First-principles data

PbSe in No. 63, 2D sheet, 3 layers / r2SCAN / electron affinity 3.26 eV [lab value: PbSe (Fm-3m): electron affinity 4.2 eV]
GeBiSbTe4, two-dimensional structure / HSE06 (remark: doubtful) / electron affinity 4.93 eV